DFT results

Task: estimate the RPBE result for ScPb2BiO6 in Imm2.
Answer: electron band mass 0.65 m₀